Simulation summary

At the PBE level, CHf3N3Si [P4mm] shows a DOS near EF (about ±0.2 eV) of 0.254 states/eV per atom.